DFT results

Compound, Symmetry, Case, Functional, Result
YAu₆Si₂, "P4/mmm, No. 123", -, DFT-r2SCAN, magnetic moment per atom 0.00 Bohr magnetons per atom
CuMnO2, C2/m, (100) surface, r2SCAN+U+rVV10, γ_surf 0.62 J/m²
U, Cmcm, (001) surface, RPBE, adsorption energy of intact N₂ (RPBE) -1.51 eV
GdFeB₄, "Pbam, No. 55", -, DFT-r2SCAN, ρ 7.27 g/cm3; ΔE vs. competing phases -2 meV/atom; E_coh 6.12 eV atom⁻¹; density of states at the Fermi energy 0.20 per eV per atom
L21 Fe₂TaAl, -, -, DFT-r2SCAN, compression modulus 239 GPa
Bi₂TeS₅ (110), "Cmcm, No. 63", -, r2SCAN+rVV10, ionization energy 5.97 eV
MgHgTe₂, "I4̄2d, No. 122", -, G0W0 with spin-orbit coupling, calculated E_gap 1.68 eV
Ba2CrWO6, I4/mmm, -, r2SCAN+U, enthalpy of formation -2.75 eV atom⁻¹